First-principles data

HSE06 run on wurtzite-structure Ga0.75Sc0.25N with 2.08% of its cation sites occupied by In, 0 GPa, Ga35Sc12InN48 quasirandom supercell, single configuration (remark: not checked against measurements) finished: ε11^S (static, ⊥ c) = 10.09, static dielectric constant along c at fixed strain = 12.15
LDA run on wurtzite-structure GaN with 33.3% of its cation sites occupied by In, (0001) film, biaxial strain ε = -3%, one quasi-random cation arrangement in a Ga32In16N48 cell (remark: not checked against measurements) finished: ε11^S (static, ⊥ c) = 10.31, static dielectric constant along c at fixed strain = 11.67
PBEsol run on wurtzite GaN co-doped with Be (25% of cation sites) and Hf (25% of cation sites), 0 GPa, Ga24Be12Hf12N48 quasirandom supercell, single configuration (remark: not checked against measurements) finished: ε11^S (static, ⊥ c) = 12.35, static dielectric constant along c at fixed strain = 19.79
LDA run on Si-substituted wurtzite Al0.75Sc0.25N (cation-site fraction 6.25%) with compensating cation vacancies (cation-site fraction 2.08%), (0001) film, biaxial strain ε = 0%, one quasi-random cation arrangement in an Al32Sc12Si3N48 cell (remark: not checked against measurements) finished: ε11^S (static, ⊥ c) = 9.62, static dielectric constant along c at fixed strain = 12.93
LDA run on wurtzite GaN with Zn on 4.17% of the cation sites and Ge on 4.17% of the cation sites, stress-free, one quasi-random Ga44Zn2Ge2N48 cell (remark: not checked against measurements) finished: ε11^S (static, ⊥ c) = 9.84, static dielectric constant along c at fixed strain = 10.83
r²SCAN run on wurtzite AlN with Hf on 4.17% of the cation sites and C on 4.17% of the anion sites, stress-free, one quasi-random Al46Hf2C2N46 cell finished: ε11^S (static, ⊥ c) = 8.19, static dielectric constant along c at fixed strain = 11.20
HSE06 run on wurtzite-structure Ga0.75Sc0.25N with 33.3% of its cation sites occupied by Al, 0 GPa, Ga20Al16Sc12N48 quasirandom supercell, single configuration (remark: not checked against measurements) finished: ε11^S (static, ⊥ c) = 9.53, static dielectric constant along c at fixed strain = 12.07
LDA run on wurtzite GaN with Mg on 2.08% of the cation sites and O on 2.08% of the anion sites, stress-free, one quasi-random Ga47MgN47O cell (remark: not checked against measurements) finished: ε11^S (static, ⊥ c) = 9.69, static dielectric constant along c at fixed strain = 10.73
r²SCAN run on wurtzite GaN co-doped with Zn (8.33% of cation sites) and Si (8.33% of cation sites), (0001) film, biaxial strain ε = 0%, one quasi-random cation arrangement in a Ga40Zn4Si4N48 cell (remark: not checked against measurements) finished: ε11^S (static, ⊥ c) = 9.87, static dielectric constant along c at fixed strain = 10.99
r2SCAN+rVV10 run on wurtzite-structure GaN with 33.3% of its cation sites occupied by Lu, (0001) film, biaxial strain ε = -2%, one quasi-random cation arrangement in a Ga32Lu16N48 cell (remark: not checked against measurements) finished: ε11^S (static, ⊥ c) = 10.14, static dielectric constant along c at fixed strain = 11.90
LDA run on wurtzite GaN co-doped with Ca (16.7% of cation sites) and Ge (16.7% of cation sites), 0 GPa, Ga32Ca8Ge8N48 quasirandom supercell, single configuration (remark: not checked against measurements) finished: ε11^S (static, ⊥ c) = 10.96, static dielectric constant along c at fixed strain = 11.92
r2SCAN+rVV10 run on wurtzite AlN with Ga on 16.7% of the cation sites and Y on 16.7% of the cation sites, stress-free, one quasi-random Al32Ga8Y8N48 cell finished: ε11^S (static, ⊥ c) = 9.52, static dielectric constant along c at fixed strain = 11.47